| Crystal | Space group | Case | Method | Result |
|---|---|---|---|---|
| hexagonal palladium silicide (Pd2Si) | P-62m | interstitial He (He(i)) diffusion, highest saddle point along the three-dimensional migration path, He adjacent to 4 Pd and 1 Si | r2SCAN | partial charge on helium from Bader analysis -0.10 e; volume of the He atom's Bader basin 4.0 Å^3 |
| cubic boron arsenide (BAs) | F-43m | interstitial helium at a coherent (111) twin boundary, rotation twin, q = 0 | r²SCAN (VASP) | Bader charge of He at the lowest-energy site in the fault -0.1 e; minimum He–B separation for the most stable site within the fault 2.226 Å; helium Bader net charge away from the fault (bulk-like site) -0.1 e; d_min(He–B) far from the fault 2.113 Å; V_rel (far from the fault) 4.7 Å^3 |